First-principles data

Crystal & Space group & Case & Theory & Energy difference ΔE with respect to the unstrained lattice [meV/atom] & σ$_{uniaxial}$ (tensile > 0) [GPa] \\
\hline
HfMgN$_2$ & R-3m & uniaxially strained by -1.5% along [0001] & GGA-PBEsol & 2.914 & -5.248 \\
ThNa$_2$P$_2$ & P-3m1 & uniaxially strained by +4.5% along [0001] & GGA-PBEsol & 6.287 & 1.725 \\